First-principles data

Zn6S3Se2Te (P3m1), neutral Se vacancy (site 2 of 2), 36-atom cell, from the pure elements | r2SCAN+D3(BJ) | formation energy: 4.01 eV